Computed values

Formula & Symmetry & Method & Result \\
\hline
triclinic RbSbF5 & P1 & r2SCAN & number of electrons in occupied 4p states per Rb atom 6.0; normalized first moment of the occupied Rb 4p projected density of states about the VBM -8.21 eV; number of electrons in occupied 5s states per Sb atom 1.1; normalized first moment of the occupied Sb 5s projected density of states about the VBM -6.32 eV; number of electrons in occupied 5p states per Sb atom 1.0; normalized first moment of the occupied Sb 5p projected density of states about the VBM -4.35 eV \\
monoclinic Na3Li2AtO6 & C2/m & r²SCAN shifted to the HSE06 gap & direct absorption onset at α = 1 μm⁻¹ 3.30 eV; theoretical absorption onset relative to the band gap 0.43 eV; direct absorption onset at α = 10 μm⁻¹ 3.58 eV; direct optical absorption coefficient α at λ = 589 nm 0.00 per μm; η_max of an ideal 0.5 μm thick solar cell (direct transitions only) 2.3 % \\
orthorhombic Ba5AuP2O & Cmc21 & r²SCAN+rVV10 & second-order elastic constant C44 4.0 GPa; second-order elastic constant C55 24.0 GPa; second-order elastic constant C66 17.2 GPa \\
rhombohedral RaTl2Po2 & R-3m & r²SCAN+rVV10 & electron density-of-states effective mass 1.6 m_0; effective density of states for electrons at room temperature 5.2e+19 cm⁻³; energy of the next conduction band above the lowest one 0.66 eV; effective mass of holes 0.42 m_0; hole density-of-states effective mass 0.43 m_0; valence band effective density of states N_v at room temperature 7.1e+18 cm⁻³ \\